DFT results

monoclinic Hf$_2$Te (C2/m), ISPIN = 1 | DFT (r2SCAN) | formation enthalpy -0.57 eV atom⁻¹